First-principles data

| Compound | Space group | System | Method | Volume [Å³/atom] |
|---|---|---|---|---|
| rhombohedral VMoC (vanadium molybdenum carbide) | R3m | - | SevenNet-l3i5 (machine-learned potential) | 11.9 |
| CsCl-type ruthenium monosilicide | Pm3̄m | -0.75% uniaxial strain parallel to [110] | PET-OMAD-S (machine-learned potential) | 12.3 |